Calculated properties

Cr2Ti2O7 (C2/m) by r2SCAN+U => elastic constant C11 323 GPa, elastic constant C12 112 GPa, elastic constant C13 113 GPa, elastic constant C22 206 GPa, elastic constant C23 120 GPa, elastic constant C33 237 GPa